Computed values

## wurtzite AlN (P63mc), C on N's site next to C on N's site, charge -1, spin 1/2, about Cs symmetry, nucleus: Al with 3 N at 1.89 to 1.92 Å and 1 C at 1.92 Å, 1.92 Å from the atom with the most spin, mean of 2 alike
DD-PBE0 on HSE06 geometries results
²⁷Al quadrupolar coupling constant: -6.25 MHz
Voronoi spin population of the atom: 0.023 electrons